At the DFT (r2SCAN) level, AlAuSn (P4/nmm) shows a d<sub>NN</sub>(Au–Al) of 2.61 Å and a d<sub>NN</sub>(Au–Sn) of 2.86 Å.
According to r2SCAN+rVV10, ordered CuIn<sub>0.5</sub>Al<sub>0.5</sub>Te<sub>2</sub> (I-42m) has a V<sub>zz</sub> at the Cu nucleus of -0.60 ×10²¹ V/m², an asymmetry parameter of the electric field gradient at Cu of 0.00, an unsigned quadrupole coupling constant (QCC) of Cu of 3.21 MHz, a position of the highest-frequency peak in the copper NQR spectrum of 1.61 MHz, a V<sub>zz</sub> at the In nucleus of 1.04 ×10²¹ V/m² and an asymmetry parameter of the electric field gradient at In of 0.00.
According to r2SCAN+U, BaCoO<sub>8</sub>P<sub>2</sub> (R-3) has a stiffness coefficient c<sub>11</sub> of 177 GPa, a stiffness coefficient c<sub>12</sub> of 36.7 GPa, a stiffness coefficient c<sub>13</sub> of 44.7 GPa, a stiffness coefficient c<sub>33</sub> of 74.4 GPa, a stiffness coefficient c<sub>44</sub> of 53.2 GPa and a stiffness coefficient c<sub>14</sub> of 19.5 GPa.
At the r2SCAN+rVV10 level, the 237Np Mössbauer spectrum of Zn2NpI8 (C2/m) shows a Np IS vs. NpAl<sub>2</sub> of 3 mm/s.
According to DFT (r2SCAN), In<sub>2</sub>La<sub>8</sub>Ru (C2/m) has a hyperbolic bandwidth of 0.00 eV and an avg. Im ε<sub>inter</sub> for λ from 800 to 2500 nm of 44.
According to r2SCAN+U, Cl<sub>6</sub>CsNpRb<sub>2</sub> (P2<sub>1</sub>/c) has an E<sub>form</sub> of -2.33 eV/atom.
At the r2SCAN+rVV10 level, germanium arsenide (GeAs) (R-3m) shows an imaginary part of the interband dielectric function at 3 eV of 16 and an imaginary part of the interband dielectric function at 5 eV of 12.
According to DFT (r2SCAN), Ga<sub>2</sub>Sn<sub>3</sub>Sr<sub>3</sub> (Cmcm) has a d<sub>NN</sub>(Ga–Sn) of 2.83 Å, a d<sub>NN</sub>(Sr–Sn) of 3.28 Å and a d<sub>NN</sub>(Sr–Ga) of 3.35 Å.
According to DFT (r2SCAN), Ga<sub>10</sub>O<sub>20</sub>PtSr<sub>3</sub> (C2/m) has a stiffness coefficient c<sub>44</sub> of 65.3 GPa, a stiffness coefficient c<sub>55</sub> of 54.5 GPa, a stiffness coefficient c<sub>66</sub> of 33.7 GPa, a stiffness coefficient c<sub>15</sub> of 7.7 GPa, a stiffness coefficient c<sub>25</sub> of 10.9 GPa and a stiffness coefficient c<sub>35</sub> of -3.9 GPa.
At the DFT (r2SCAN) level, Ca<sub>2</sub>La<sub>2</sub>Ru (P4/mmm) shows a Drude plasma frequency of 2.72 eV, a root-mean-square Fermi velocity of 3.74 ×10⁵ m/s, a λ × ρ<sub>0</sub> of 27.3 ×10⁻¹⁶ Ω m², a minimum plasma frequency of 2.49 eV, a largest principal plasma frequency of 2.82 eV and a figure of merit ρλ along the optimal transport axis of 25.4 ×10⁻¹⁶ Ω m².
According to r2SCAN+U, Li2FeGaO4 (P2/m) has an electron effective mass along the b axis of 0.78 m_e.
According to r2SCAN+U, CdCeCl<sub>6</sub>K (P-31c) has a V<sub>zz</sub> at the K nucleus of -0.177 ×10²¹ V/m², an asymmetry parameter of the electric field gradient at K of 0.00, an unsigned quadrupole coupling constant (QCC) of K of 0.258 MHz, a position of the highest-frequency peak in the potassium NQR spectrum of 0.129 MHz, a V<sub>zz</sub> at the Cd nucleus of -0.088 ×10²¹ V/m² and an asymmetry parameter of the electric field gradient at Cd of 0.00.